Simulation summary

Formula & Case & Method & Remark & (+2/+1) charge transition level above the a-Si$_3$N$_4$ VBM [eV] \\
\hline
interstitial-type Si defect near the boundary of a SiO$_2$ layer on Si$_3$N$_4$ & 1.8 Å into the amorphous SiO2 from interface 1, bonded to 1 N + 2 O + 1 Si at charge +2, bonded to 2 O + 2 Si at charge 0 & r²SCAN & one site in one model; a metastable level in HSE06; includes a wider rearrangement of the stack; the defect moves or rebonds away from this site; not converged with the cell's size; the same calculation in HSE06 missed its lab check & 1.29 \\